crystal  symmetry  system  functional  remark  result
ZrPdHg2  P4/mmm  -  AM05  -  average volume per atom 18.8 A^3/atom
As2In4NP  P3m1, #156  -  PET-OMAD-S (machine-learned potential)  without LO-TO splitting  highest Γ-point phonon frequency 496 cm⁻¹
AgCu4Ga  Cmmm, #65  with the lattice vectors of Au4AgGa  GAM  -  density of states N(E) averaged over approximately EF ± 0.2 eV 0.360 states/eV per atom
Au2CdGeSe3Te  Cm  -  hybrid DFT (HSE06)  doubtful  theoretical electronic band gap 0.38 eV
HfTaGe  P4/nmm  -  DFT (LDA)  -  density of states N(E) averaged over approximately EF ± 0.2 eV 0.363 states/eV per atom
C6H6N2OS2  P21, #4  at p = 0.5 GPa  DD-PBE0  -  theoretical Eg^dir 3.722 eV
monoclinic Cu2S3Si  -  -  DFT (r2SCAN)  -  effective mass of electrons 0.28 m_0
Ba3Fe2O9Sr  P-3m1, #164  -  r2SCAN+SOC  -  net magnetic moment μ 0.00 μB per atom
AlO6Pb2Ta  P4/mmm, #123  -  rMS-RPBEl  -  average volume per atom 12.5 A^3/atom
WCl6  R-3  +6.75% shear strain between [1-100] and [11-20]  rev-vdW-DF2  doubtful  harmonic average of the effective mass of holes over crystal directions 2.788 m_0
MoNO2Sr  P4/mmm, #123  -  PET-OMAD-S (machine-learned potential)  without LO-TO splitting  highest Γ-point phonon frequency 623 cm⁻¹
AlBa2NbO6  Fm-3m, #225  -  SevenNet-l3i5+D3(BJ) (machine-learned potential)  -  isotropic shear modulus μ (Hill approximation) 91.87 GPa; E_Hill 232.8 GPa; C11 249.3 GPa; C12 125.1 GPa; C44 119.5 GPa; Poisson's ratio νH in the Hill approximation 0.267
Au3In3Pd2  P-62m, #189  -  DFT-PBEsol  -  ΔHf -0.35 eV atom⁻¹
CdCeCu  P-62m, #189  -  hybrid DFT (HSE06)  -  density of states N(E) averaged over approximately EF ± 0.2 eV 0.669 states/eV per atom; spin polarization P close to the Fermi level 14.11 %; highest spin moment of any atom 1.033 μ_B
NaO4Cl  P42/nmc  -  PBE0@PBE  -  theoretical electronic band gap 7.88 eV
Cs2I6LiLu  Fm-3m, #225  -  DFT-PBEsol  -  ΔHf -1.61 eV atom⁻¹
Cu2I6Mo  R-3, #148  -  hybrid DFT (HSE06)  -  highest spin moment of any atom 2.181 μ_B
AuF6Mn  R-3, #148  -  DFT-PBEsol  -  calculated density 5.848 g/cm^3; mean nearest-neighbour distance 1.874 angstrom; cell parameter a 5.055 angstrom; lattice constant c 14.09 angstrom; mean bond length between the Mn site and its 6 nearest neighbours 1.826 angstrom
epsilon-Bi2O3  -  (001)-plane biaxial strain: -3.6%, cell clamped out of plane  DFT (r2SCAN)  -  effective mass of electrons 0.51 m_0
ScPt2Cd  P4/mmm  -  DFT (r2SCAN)  -  bulk modulus B0 156 GPa
MnGe  P6/mmm  no spin  WC  doubtful: it includes the strain energy of another functional's geometry  total energy relative to the ferromagnetically initialized calculation 161.9 meV per Mn atom
Hg2STe3Zn2  P3m1, #156  -  DFT-PBEsol  -  isotropic shear modulus μ (Hill approximation) 17.15 GPa; E_Hill 46.06 GPa; C11 71.58 GPa; C12 38.51 GPa; C13 31.59 GPa; C33 94.49 GPa
AlPd4U  F-43m, #216  -  MACE-MPA-0 (machine-learned potential)  -  longitudinal wave speed cL in a polycrystal 4.302 km/s; transverse acoustic velocity vT in polycrystalline form 1.913 km/s; Debye temperature from elastic wave velocities 246.4 K
Co2Hf2InIr2Pb  P-4m2, #115  -  DFT-PBEsol  -  average volume per atom 16.2 A^3/atom